Within harmonic transition-state theory on r2SCAN+rVV10//rev-vdW-DF2, the surface reaction SiF* + H* → HF* + Si* on the Rh(111) surface (remark: the same calculation in rev-vdW-DF2 missed its lab check on barriers; the slab's lower magnetic state isn't used) is found to have a base-10 logarithm of the per-site forward rate constant in s⁻¹ at 200 °C and unit coverages of -13.3, a base-10 logarithm of the per-site forward rate constant in s⁻¹ at 300 °C and unit coverages of -8.6, a base-10 logarithm of the per-site forward rate constant in s⁻¹ at 400 °C and unit coverages of -5.3 and a log10 of the reverse rate coefficient in s⁻¹ per surface site at 300 °C, for unit coverages of the reacting species of 9.2.
the surface reaction cyclo[C(CC)CHCHCHCHCH](ads) → cyclo[C(CC)CCHCHCHCH](ads) + H(ads) on Mo(111) was studied in harmonic transition-state theory on r2SCAN+rVV10//rev-vdW-DF2 (remark: the same calculation in rev-vdW-DF2 missed its lab check on barriers), where its log10 k_fwd (s⁻¹) at 200 °C equals 7.8, its log10 k_fwd (s⁻¹) at 300 °C equals 8.8 and its log10 k_fwd (s⁻¹) at 400 °C equals 9.5.
Within harmonic transition-state theory on rev-vdW-DF2, the Cl-transfer step from adsorbed SiHCl₃ to the Cu(111) surface, SiHCl₃* → SiHCl₂* + Cl* (remark: this method missed its lab check on barriers) is found to have a log10 k_fwd (s⁻¹) at 200 °C of 5.2, a log10 k_fwd (s⁻¹) at 300 °C of 6.5, a log10 k_fwd (s⁻¹) at 400 °C of 7.5, a log10 of the reverse rate coefficient in s⁻¹ per surface site at 300 °C, for unit coverages of the reacting species of 1.6 and a common logarithm of the reaction probability per molecule striking the surface from the gas at 300 °C of -6.5.
the reaction cyclo[CH2CH2CH2CHCH]* → cyclo[CH2CH2CHCHCH]* + H* on Ru(10-15) was studied in harmonic transition-state theory on rev-vdW-DF2 (remark: this method missed its lab check on barriers), where its log10 k_fwd (s⁻¹) at 200 °C equals 12.4, its log10 k_fwd (s⁻¹) at 300 °C equals 12.6, its log10 k_fwd (s⁻¹) at 400 °C equals 12.7, its log10 of the reverse rate coefficient in s⁻¹ per surface site at 300 °C, for unit coverages of the reacting species equals 7.2 and its common logarithm of the reaction probability per molecule striking the surface from the gas at 300 °C equals 0.0.